DFT results

Within rev-vdW-DF2, SiIOC(CH3)(CHC(CH3)(O))* → SiOC(CH3)(CHC(CH3)(O))* + I* on the Si-terminated IrSi(011) surface (b < a < c) (remark: this method missed its lab check) is found to have an activation energy (Ea) relative to the adsorbed reactant state of 0.73 eV.

Within r2SCAN+rVV10//rev-vdW-DF2, SiHF2* → SiF2* + H* on Mo(111) (remark: the same calculation in rev-vdW-DF2 missed its lab check) is found to have an activation energy (Ea) relative to the adsorbed reactant state of 0.29 eV.

Within optB88-vdW//rev-vdW-DF2, the bond-breaking step that turns adsorbed CH3NHCH2CH into adsorbed CH3NCH2CH plus hydrogen adatom on Ni/Si-terminated NiSi(111) (remark: the same calculation in rev-vdW-DF2 missed its lab check; the surface itself rearranges; the barrier may be far too high, as the path may not begin at the reactant's lowest pose) is found to have an activation energy (Ea) relative to the adsorbed reactant state of 1.01 eV.

the reaction H2O* → OH* + H* on Ru(10-15) precovered with 1.8 acac per nm² (1.69 nm² cell, acac: acetylacetonate) was studied in r2SCAN+rVV10//rev-vdW-DF2 (remark: the same calculation in rev-vdW-DF2 missed its lab check on clean surfaces' barriers; the barrier may be far too high, as the path may not begin at the reactant's lowest pose), where its activation energy (Ea) relative to the adsorbed reactant state equals 1.23 eV and its transition-state energy relative to the separately adsorbed products equals 1.78 eV.

C6* (chain) → CCCC* + C2* on Ir(211) (chain-C6: a chain of bare carbon atoms) was studied in optB88-vdW//rev-vdW-DF2 (remark: the same calculation in rev-vdW-DF2 missed its lab check), where its activation energy (Ea) relative to the adsorbed reactant state equals 0.99 eV.

CH3C(CH3)NH2* → CH3C(CH3)NH* + H* on Rh(111) was studied in r2SCAN+rVV10//rev-vdW-DF2 (remark: the same calculation in rev-vdW-DF2 missed its lab check; the slab's lower magnetic state isn't used), where its activation energy (Ea) relative to the adsorbed reactant state equals 1.23 eV.

Within RPBE//rev-vdW-DF2, the reaction AlHCl2* → AlHCl* + Cl* on Cu(111) is found to have an activation energy (Ea) relative to the adsorbed reactant state of 0.45 eV and an ETS relative to the gas-phase reactant of -0.18 eV.

Within r2SCAN+rVV10//rev-vdW-DF2, the CH2NH2* fragmentation step giving CH2* + NH2* on an IrAl(110) slab with an Al/Ir mixed termination (remark: the same calculation in rev-vdW-DF2 missed its lab check) is found to have an activation energy (Ea) relative to the adsorbed reactant state of 1.08 eV.

Within RPBE//rev-vdW-DF2, the reaction Pt(MeCp)* → Pt(cyclo[C(CH2)CHCHCHCH])* + H* on Si-terminated PtSi(011) (axes b < a < c) is found to have an activation energy (Ea) relative to the adsorbed reactant state of 0.64 eV.

the fragmentation of adsorbed SiCl3CH3 into CH3 and SiCl3 adspecies on Si-terminated Mo3Si(110) was studied in r2SCAN+rVV10//rev-vdW-DF2 (remark: the same calculation in rev-vdW-DF2 missed its lab check; only an estimate, as no saddle converged; further bonds break past the saddle), where its activation energy (Ea) relative to the adsorbed reactant state equals 1.72 eV and its ETS relative to the gas-phase reactant equals 1.20 eV.

Ti(CH3CH(CH3)O)* → Ti* + CH3CH(CH3)O* over the N/Ti-terminated TiN (100) surface was studied in rev-vdW-DF2 (remark: this method missed its lab check), where its activation energy (Ea) relative to the adsorbed reactant state equals 1.44 eV.

the Ti(C2H5)Cl3* → TiCl3* + C2H5* reaction on aluminum-terminated γ-TiAl(110) was studied in RPBE//rev-vdW-DF2, where its activation energy (Ea) relative to the adsorbed reactant state equals 0.61 eV.